formula; method; remark; result
amorphous Si74Zr21B5 oxide; r²SCAN; a learned potential made the glass; εs 5.887
amorphous (PbO)₀.₅₄₅(Nb₂O₅)₀.₁₆₄(HfO₂)₀.₂₄₂(Bi₂O₃)₀.₀₄₈; r2SCAN+rVV10; a learned potential made the glass; density ρ 7.69 g/cm^3
amorphous Hf79Ba12Al9 oxide; r2SCAN+rVV10; a learned potential made the glass; "mean Born effective charge of aluminum 2.86 e; mean Born effective charge of barium 2.85 e; mean Born effective charge of hafnium 4.83 e; mean Born effective charge of oxygen -2.40 e"
amorphous (Ta₂O₅)₀.₄₂₉(SiO₂)₀.₅₇₁; r2SCAN+rVV10; "a learned potential made the glass; this method failed its lab check; its conductivities tend to be low"; κAF(600 K) 0.756 W m-1 K-1
amorphous (HfO₂)₀.₆₄₄(Al₂O₃)₀.₁₃(MgO)₀.₂₂₆; r2SCAN+rVV10; a learned potential made the glass; "amorphous limit of thermal conductivity (Cahill–Pohl) at 300 K 1.0 W m-1 K-1; Cahill-Pohl lower limit to the thermal conductivity at high T 1.2 W m-1 K-1; longitudinal speed of sound 5.36 km/s; S-wave velocity 2.84 km/s"
amorphous zirconium titanium bismuth oxide (Zr0.5Ti0.36Bi0.14O1.93); r2SCAN+rVV10; a learned potential made the glass; "amorphous limit of thermal conductivity (Cahill–Pohl) at 300 K 1.0 W m-1 K-1; Cahill-Pohl lower limit to the thermal conductivity at high T 1.1 W m-1 K-1; longitudinal speed of sound 5.46 km/s; S-wave velocity 2.84 km/s"
amorphous Sb22Ge21As19Se38; r2SCAN+rVV10; "a learned potential made the glass; this method failed its lab check; its conductivities tend to be low"; "Allen-Feldman thermal conductivity at 300 K 0.160 W m-1 K-1; thermal diffusivity α at 300 K 0.116 mm²/s"
amorphous (SiO₂)₀.₆₂₂(GeO₂)₀.₂₆₇(Al₂O₃)₀.₁₁₁; r2SCAN+rVV10; "a learned potential made the glass; this method failed its lab check; its conductivities tend to be low"; κAF(600 K) 0.848 W m-1 K-1